Simulation summary

Calculations on Hg2CdSe2I2 (space group P-4m2) with r²SCAN+rVV10 yield a formation energy from the elements of -0.41 eV atom⁻¹.

With r2SCAN, we obtain for RbNbMoO6 (space group R3m) a formation energy from the elements of -2.38 eV atom⁻¹.

Experimentally, GaSe (phase not stated) has a formation enthalpy of -35 kcal/mol, or -0.759 eV/atom (298 K, combustion calorimetry). Calculations on beta-GaSe with HSE06 yield a formation energy from the elements of -0.70 eV atom⁻¹.

With HSE06, we obtain for trigonal Li4P2S6 (space group P-31m) a formation energy from the elements of -0.97 eV atom⁻¹.